Calculated properties

With DFT (r2SCAN), we obtain for an O atom (bonded to 4 In; 2.72 Å from the defect) at interstitial H (charge +1; as a hydroxyl; nearest metals In at 2.6 Å, In at 2.6 Å, In at 2.9 Å, In at 3.4 Å and In at 3.5 Å) in a-InZnO (In:Zn = 2:1) (remark: such values missed their lab check; a learned potential made the glass) a ¹⁷O QCC (C_Q) of 3.20 MHz and an electric field gradient asymmetry parameter of 0.69.

With PBEsol on HSE06 geometries, we obtain for the C–Ge complex (C<sub>O</sub>–Ge<sub>Zr</sub>) in monoclinic zirconium oxide (P2<sub>1</sub>/c) (charge -1, spin 1/2, on the O site with 4 Zr at a mean 2.21 Å, about C1 symmetry, nucleus: Zr with 6 O at 2.02 to 2.34 Å and 1 C at 2.32 Å, 2.32 Å from the atom with the most spin) (remark: this charge is never the stable one) a ⁹¹Zr quadrupole coupling constant C<sub>Q</sub> of -34.2 MHz and an atomic spin population (Voronoi partitioning) of 0.024 electrons.